Computed values

## normal-density amorphous SiO2 generated by bond switching, one N2 molecule, diffusion bottleneck of a single cell, in an Si10O10 ring, centered 2.62 Å from the closest atom of the guest-free glass, closest contact d(N–O) = 2.61 Å
r²SCAN+rVV10 results
remark: this method missed its lab check on average over such films; the glass is a bond-switching model
permeation activation energy EP (maximum along the most favorable pathway through the glass, measured from the free gas): 0.25 eV
bottleneck energy of the easiest diffusion path through the glass, relative to the most stable site: 0.55 eV
zero-point energy correction to the permeation barrier: 0.04 eV

## OSG network (SiCOH) of composition Si27C18O45H54 with 1.5 silicon atoms per CH3 group, one Ne atom, bottleneck in one glass cell, ring composition 13 Si + 13 O, center-to-nearest-atom distance 1.42 Å in the unperturbed host, shortest contact r(Ne···H) = 2.31 Å
r²SCAN+rVV10 results
remark: not checked against measurements; the glass is a bond-switching model
permeation activation energy EP (maximum along the most favorable pathway through the glass, measured from the free gas): 0.10 eV
bottleneck energy of the easiest diffusion path through the glass, relative to the most stable site: 0.26 eV
zero-point energy correction to the permeation barrier: 0.02 eV

## Si32C16O48H32 model of organosilicate glass (SiCOH) in which one bridge in four is CH2, one H2 molecule, diffusion bottleneck in a single cell, its center 1.87 Å from the closest atom of the guest-free glass, closest contact d(H···H) = 1.93 Å
r²SCAN+rVV10 results
remark: not checked against measurements; the glass is a bond-switching model
permeation activation energy EP (maximum along the most favorable pathway through the glass, measured from the free gas): 0.08 eV
bottleneck energy of the easiest diffusion path through the glass, relative to the most stable site: 0.18 eV
zero-point energy correction to the permeation barrier: 0.07 eV

## borophosphosilicate glass (BPSG) with 3 B and 2 P atoms per 14 Si atoms (Si28B6P4O75 cell), one NO molecule, at one cell's bottleneck, in a ring of 7 Si, 1 B, 3 P and 11 O atoms, centred 2.27 Å from the nearest atom of the undisturbed glass, closest contact O to O 2.57 Å
PBE0-D3(BJ) on r²SCAN+rVV10 geometries results
remark: not checked against measurements; the glass is a bond-switching model; the search can miss sites where the gas takes an electron or reacts
permeation activation energy EP (maximum along the most favorable pathway through the glass, measured from the free gas): 0.40 eV
bottleneck energy of the easiest diffusion path through the glass, relative to the most stable site: 0.66 eV

## amorphous hydrogenated silicon carbide (a-SiC:H) containing 42 at.% hydrogen (Si40C44H60 model), one HF molecule, diffusion bottleneck in a single cell, its center 1.13 Å from the closest atom of the guest-free glass, closest contact d(H···H) = 1.68 Å
rev-vdW-DF2 on r²SCAN+rVV10 geometries results
remark: not checked against measurements; the glass is a bond-switching model
permeation activation energy EP (maximum along the most favorable pathway through the glass, measured from the free gas): 0.81 eV
bottleneck energy of the easiest diffusion path through the glass, relative to the most stable site: 1.27 eV

## amorphous SiOC (9 at.% C, no H, modeled as Si42C10O64), one triplet O2 molecule, passing through a ring of 6 Si, 1 C and 5 O at one cell's bottleneck, centered 1.7 Å from the nearest atom of the glass before gas insertion, closest approach O to O 2.31 Å
PBE0-D3(BJ) on r²SCAN+rVV10 geometries results
remark: not checked against measurements; the glass is a bond-switching model; the search can miss sites where the gas takes an electron or reacts
permeation activation energy EP (maximum along the most favorable pathway through the glass, measured from the free gas): 2.37 eV
bottleneck energy of the easiest diffusion path through the glass, relative to the most stable site: 2.59 eV

## hydrogenated amorphous silicon carbonitride (SiCN:H) with 39% H (modelled as Si36N22C28H54), one Xe atom, at one cell's bottleneck, centred 0.98 Å from the nearest atom of the undisturbed glass, closest contact Xe to H 2.59 Å
rev-vdW-DF2 on r²SCAN+rVV10 geometries results
remark: not checked against measurements; the glass is a bond-switching model
permeation activation energy EP (maximum along the most favorable pathway through the glass, measured from the free gas): 1.38 eV
bottleneck energy of the easiest diffusion path through the glass, relative to the most stable site: 1.41 eV

## low-k organosilicate glass (SiCOH) with a 1:3 CH3:Si ratio (Si30C10O55H30 supercell), one CH4 molecule, diffusion bottleneck in a single cell, its center 1.74 Å from the closest atom of the guest-free glass, closest contact d(H···H) = 2.02 Å
PBE0-D3(BJ) on r²SCAN+rVV10 geometries results
remark: not checked against measurements; the glass is a bond-switching model
permeation activation energy EP (maximum along the most favorable pathway through the glass, measured from the free gas): 0.06 eV
bottleneck energy of the easiest diffusion path through the glass, relative to the most stable site: 0.35 eV

## glassy Si4O5N2, one triplet O2 molecule, passing through a ring of 6 Si, 1 N and 5 O at one cell's bottleneck, centered 2.01 Å from the nearest atom of the glass before gas insertion, closest approach O to O 2.48 Å
rev-vdW-DF2 on r²SCAN+rVV10 geometries results
remark: not checked against measurements; a learned potential made the glass; the search can miss sites where the gas takes an electron or reacts
permeation activation energy EP (maximum along the most favorable pathway through the glass, measured from the free gas): 1.31 eV
bottleneck energy of the easiest diffusion path through the glass, relative to the most stable site: 1.56 eV